Computed values

We ran vdW-DF3-opt2 on Be substituting for Si in B20 NiSi (P213) (6.25% Be) and found that its electronic DOS in a window of about ±0.4 eV centered on the Fermi energy is 0.316 states/eV per atom.
We ran DFT (PBEsol) on I substituting for S (site 2 of 2) in Y4CSeS2 (P2/m) (1 in 8) and found that its electronic DOS in a window of about ±0.4 eV centered on the Fermi energy is 0.298 states/eV per atom.
When VZn7 (Fm-3m) is calculated with r2SCAN-L, the electronic DOS in a window of about ±0.4 eV centered on the Fermi energy is 0.406 states/eV per atom.
When an Au substitutional on Pt (Au_Pt) (site 2 of 3) in Sc2Pt5Ge (Pbam) (Au doping level: 5%) is calculated with DFT (r2SCAN), the electronic DOS in a window of about ±0.4 eV centered on the Fermi energy is 0.443 states/eV per atom.